## Cd4HfSnO8 in P2/m
r²SCAN results
remark: doubtful
directionally averaged hole effective mass (harmonic mean): 1.499 mₑ